compound, case, method, average bond distance between Cd and the carboxyl O of the ligand [Å], average Cd–O distance to the coordinated water molecules [Å], number of H-bonds donated by the solute to the outer waters, number of solute–outer water hydrogen bonds with the solute as acceptor
[Cd(C2HO4)(H2O)5]⁺(aq), "octahedral, singlet, ligand bound by 1 carboxyl O, protonated at carboxyl O; ligand, in any protonation state: oxalate", B3LYP-D4/C-PCM with 12 explicit outer waters, 2.352, 2.344, 9, 5